{"formula": "monoclinic Rb3CeY2S6", "sg": "No. 12", "xc": "r2SCAN+rVV10", "formation energy from the elements [eV/atom]": -2.16}
{"formula": "triclinic K2IF5", "sg": "No. 2", "xc": "r2SCAN", "formation energy from the elements [eV/atom]": -2.23}
{"formula": "K3NaF6", "sg": "C2/c", "xc": "r2SCAN", "formation energy from the elements [eV/atom]": -2.35}
{"formula": "triclinic C6H16B10", "sg": "No. 2", "xc": "r2SCAN+rVV10", "formation energy from the elements [eV/atom]": -0.10}
{"formula": "tetragonal SrPd8Cu4", "sg": "No. 139", "xc": "r2SCAN", "formation energy from the elements [eV/atom]": -0.23}
{"formula": "TaCu2Zn3", "sg": "P4/mmm", "xc": "r2SCAN", "formation energy from the elements [eV/atom]": -0.09}
{"formula": "orthorhombic Sr2IrPdGa4", "sg": "No. 38", "xc": "r2SCAN", "formation energy from the elements [eV/atom]": -0.64}
{"formula": "hexagonal NaCaI3", "sg": "No. 188", "xc": "r2SCAN+rVV10", "formation energy from the elements [eV/atom]": -1.65}
{"formula": "rhombohedral ZrTi2Ni9", "sg": "No. 166", "xc": "r2SCAN", "formation energy from the elements [eV/atom]": -0.44}
{"formula": "monoclinic RhGa6", "sg": "No. 15", "xc": "r2SCAN", "formation energy from the elements [eV/atom]": -0.19}
{"formula": "Ca2VO3", "sg": "Immm", "xc": "r2SCAN+U", "formation energy from the elements [eV/atom]": -2.88}
{"formula": "Na3In3RuO8", "sg": "R-3m", "xc": "r2SCAN", "formation energy from the elements [eV/atom]": -1.71}
{"formula": "orthorhombic Ti6Nb5Pd", "sg": "No. 71", "xc": "r2SCAN", "formation energy from the elements [eV/atom]": -0.04}
{"formula": "tetragonal MoNiIr2", "sg": "No. 139", "xc": "r2SCAN", "formation energy from the elements [eV/atom]": -0.22}
{"formula": "monoclinic Zr2Ni2As3", "sg": "No. 12", "xc": "r2SCAN", "formation energy from the elements [eV/atom]": -0.88}
{"formula": "tetragonal Er2CoGa8", "sg": "No. 123", "xc": "r2SCAN", "formation energy from the elements [eV/atom]": -0.49}